Q: What does r²SCAN+rVV10 give for a substrate-free Hf0.5Zr0.5O2 film 6 cation layers thick, cut parallel to the (110) plane of the tetragonal P42/nmc crystal (indexed on a 3.6 × 3.6 × 5.2 Å cell, Hf and Zr in alternate planes, with 1 × (3 O replaced by 2 N) on each face per 26 Å² cell) (remark: not checked against measurements; the film left that phase as it relaxed, and what it became depends on the search)?
A: The mean bond length of N bound to 4 cations (at the face with the higher vacuum level) is 2.19 Å, the mean Bader charge of N bound to 4 cations (at the face with the higher vacuum level) is -1.73 e, the mean bond length of O bound to 2 cations (at the face with the higher vacuum level) is 2.03 Å and the mean Bader charge of O bound to 2 cations (at the face with the higher vacuum level) is -1.29 e.

Q: What does r²SCAN+rVV10 give for a free-standing (0001) film of 5 cation layers cut from layered hexagonal (P63/mmc) GaN (indexed on a 3.3 × 3.3 × 4.7 Å cell, bare) (remark: not checked against measurements)?
A: The mean bond length of N bound to 4 cations (at the surface) is 2.01 Å and the mean Bader charge of N bound to 4 cations (at the surface) is -1.61 e.

Task: estimate the r²SCAN+rVV10 result for a free-standing (0001) film of 6 cation layers cut from layered hexagonal (P63/mmc) AlN (indexed on a 3.3 × 3.3 × 4.1 Å cell, bare) (remark: not checked against measurements).
Answer: mean bond length of N bound to 4 cations (at the surface) 1.95 Å and mean Bader charge of N bound to 4 cations (at the surface) -2.40 e

Task: estimate the r²SCAN+rVV10 result for a free-standing (101) film of 8 cation layers cut from polar orthorhombic (Pca21) HfO2 (polar axis c, with 3 × (O replaced by NH) on each face per 36 Å² cell) (remark: not checked against measurements; it may have no barrier to the lower form; only metastable).
Answer: mean bond length of N bound to 4 cations (inside the film) 2.13 Å and mean Bader charge of N bound to 4 cations (inside the film) -1.66 e

Q: What does r²SCAN+rVV10 give for a slab model of the orthorhombic Pca21 ZrO2 (001) surface (free-standing, 6 cation layers) (polar axis c, with 1 × (3 O replaced by 2 N) on each face per 27 Å² cell, faces named by its polarization as cut) (remark: not checked against measurements; the film left that phase as it relaxed, and what it became depends on the search)?
A: The mean bond length of N bound to 4 cations (at the polarization's negative face) is 2.19 Å, the mean Bader charge of N bound to 4 cations (at the polarization's negative face) is -1.75 e, the mean bond length of O bound to 2 cations (at the polarization's negative face) is 2.04 Å, the mean Bader charge of O bound to 2 cations (at the polarization's negative face) is -1.29 e, the mean bond length of O bound to 3 cations (at the polarization's negative face) is 2.10 Å and the mean Bader charge of O bound to 3 cations (at the polarization's negative face) is -1.33 e.